{"compound": "SrMnF6", "space_group": "R-3m, No. 166", "system": "(11-20) surface, 7.1-Å-thick slab", "method": "r2SCAN", "surface energy γ [J/m^2]": 0.24}
{"compound": "ScTaRuFe", "space_group": "F-43m, No. 216", "system": "(110) surface, 4.4-Å-thick slab", "method": "r2SCAN-L", "remark": "doubtful: it includes the strain energy of another functional's geometry", "surface energy γ [J/m^2]": 2.11}
{"compound": "MgCd2S3", "space_group": "Cmc21, No. 36", "system": "(100) surface, 12.2-Å-thick slab", "method": "PET-OMAD-S+D3(BJ) (machine-learned potential)", "surface energy γ [J/m^2]": 0.63}
{"compound": "La2Fe2Al2C", "space_group": "C2/m", "system": "(010) surface, 10.5 Å film", "method": "LDA", "remark": "doubtful: it includes the strain energy of another functional's geometry", "surface energy γ [J/m^2]": 1.78}
{"compound": "SrCoNi2", "space_group": "R-3m, No. 166", "system": "(11-20) surface, 4.0-Å-thick slab", "method": "mBEEF", "remark": "doubtful: it includes the strain energy of another functional's geometry", "surface energy γ [J/m^2]": 1.29}
{"compound": "CeCoC2", "space_group": "Cc", "system": "(010) surface, 7.8 Å film", "method": "HSE06", "remark": "doubtful: it includes the strain energy of another functional's geometry", "surface energy γ [J/m^2]": 1.50}
{"compound": "Pt2GeBi", "space_group": "Pbcm, No. 57", "system": "(010) surface, 10.9-Å-thick slab", "method": "HSE06", "remark": "doubtful: it includes the strain energy of another functional's geometry", "surface energy γ [J/m^2]": 0.74}
{"compound": "HfFeGe", "space_group": "I4/mmm, No. 139", "system": "(001) surface, 13.1-Å-thick slab", "method": "optB86b-vdW", "remark": "doubtful: it includes the strain energy of another functional's geometry", "surface energy γ [J/m^2]": 1.87}
{"compound": "HfB", "space_group": "Cmcm", "system": "(001) surface, 8.0 Å film", "method": "PBEsol", "surface energy γ [J/m^2]": 2.96}
{"compound": "Zn3S2Te", "space_group": "P3m1, No. 156", "system": "(11-20) surface, 4.0-Å-thick slab", "method": "optB88-vdW", "remark": "doubtful: it includes the strain energy of another functional's geometry", "surface energy γ [J/m^2]": 0.41}
{"compound": "ScZr2Fe", "space_group": "Pnma, No. 62", "system": "(100) surface, 9.4-Å-thick slab", "method": "r2SCAN", "surface energy γ [J/m^2]": 1.77}
{"compound": "Ag8Al", "space_group": "I4/mmm, No. 139", "system": "(100) surface, 8.5-Å-thick slab", "method": "AM05", "remark": "doubtful: it includes the strain energy of another functional's geometry", "surface energy γ [J/m^2]": 1.29}
{"compound": "Fe2Co3Pt4", "space_group": "C2/m, No. 12", "system": "(001) surface, 15.0-Å-thick slab", "method": "CHGNet 0.3.0 (machine-learned potential)", "surface energy γ [J/m^2]": 1.27}
{"compound": "Mg7Pd2Ag", "space_group": "P3m1, No. 156", "system": "(11-20) surface, 4.6-Å-thick slab", "method": "r2SCAN", "surface energy γ [J/m^2]": 0.80}
{"compound": "ScHfTi2Sb2", "space_group": "I4mm, No. 107", "system": "(100) surface, 5.9-Å-thick slab", "method": "r2SCAN+SOC", "remark": "doubtful: it includes the strain energy of another functional's geometry", "surface energy γ [J/m^2]": 1.65}
{"compound": "BaAg3Sb2", "space_group": "C2/m, No. 12", "system": "(110) surface, 4.4-Å-thick slab", "method": "HISS", "remark": "doubtful: it includes the strain energy of another functional's geometry", "surface energy γ [J/m^2]": 0.55}
{"compound": "Ru5Rh", "space_group": "R32, No. 155", "system": "(10-10) surface, 6.7-Å-thick slab", "method": "r2SCAN", "surface energy γ [J/m^2]": 3.46}
{"compound": "Ba2Y2Bi2S", "space_group": "I4/mmm, No. 139", "system": "(100) surface, 7.7-Å-thick slab", "method": "HSE12s", "remark": "doubtful: it includes the strain energy of another functional's geometry", "surface energy γ [J/m^2]": 0.56}
{"compound": "Zr3CoNi2Al3", "space_group": "P-62m, No. 189", "system": "(10-10) surface, 17.6-Å-thick slab", "method": "MS-B86bl", "remark": "doubtful: it includes the strain energy of another functional's geometry", "surface energy γ [J/m^2]": 2.14}
{"compound": "TiNi2Ga", "space_group": "P4/mmm, No. 123", "system": "(110) surface, 8.5-Å-thick slab", "method": "HSE12+SOC", "remark": "doubtful: it includes the strain energy of another functional's geometry", "surface energy γ [J/m^2]": 1.50}
{"compound": "Zr2TiN", "space_group": "Immm, No. 71", "system": "(100) surface, 8.2-Å-thick slab", "method": "PBEsol", "surface energy γ [J/m^2]": 2.43}
{"compound": "TiRhCu2", "space_group": "I4/mmm, No. 139", "system": "(100) surface, 5.3-Å-thick slab", "method": "rVV10", "remark": "doubtful: it includes the strain energy of another functional's geometry", "surface energy γ [J/m^2]": 2.31}
{"compound": "AgGaS2", "space_group": "Pmn21, No. 31", "system": "(010) surface, 15.8-Å-thick slab", "method": "PBEsol", "surface energy γ [J/m^2]": 0.30}
{"compound": "Ag5Al2", "space_group": "R-3m, No. 166", "system": "(0001) surface, 15.8-Å-thick slab", "method": "r2SCAN+D3(BJ)-ATM", "remark": "doubtful: it includes the strain energy of another functional's geometry", "surface energy γ [J/m^2]": 1.14}
{"compound": "Ba2PtPd", "space_group": "P21/m, No. 11", "system": "(010) surface, 9.2-Å-thick slab", "method": "SG4", "surface energy γ [J/m^2]": 0.70}
{"compound": "GaBNP", "space_group": "P3m1", "system": "(11-20) surface, 6.4 Å film", "method": "PBEsol", "surface energy γ [J/m^2]": 1.13}
{"compound": "HgZn2SSe2", "space_group": "Imm2, No. 44", "system": "(010) surface, 6.1-Å-thick slab", "method": "PBEsol", "surface energy γ [J/m^2]": 0.39}
{"compound": "TaCo", "space_group": "Cmcm, No. 63", "system": "(010) surface, 4.1-Å-thick slab", "method": "r2SCAN", "surface energy γ [J/m^2]": 3.04}
{"compound": "BaSe3", "space_group": "Cmcm, No. 63", "system": "(001) surface, 14.6-Å-thick slab", "method": "HSE06", "surface energy γ [J/m^2]": 0.20}
{"compound": "CuAl4", "space_group": "R-3m, No. 166", "system": "(10-11) surface, 12.1-Å-thick slab", "method": "HISS", "remark": "doubtful: it includes the strain energy of another functional's geometry", "surface energy γ [J/m^2]": 1.04}
{"compound": "Hf3Zr3AuSb2", "space_group": "P-62m", "system": "(10-10) surface, 6.7 Å film", "method": "r2SCAN", "surface energy γ [J/m^2]": 1.77}
{"compound": "Zr5TiZn6", "space_group": "Cmmm, No. 65", "system": "(010) surface, 13.8-Å-thick slab", "method": "r2SCAN+rVV10", "surface energy γ [J/m^2]": 2.05}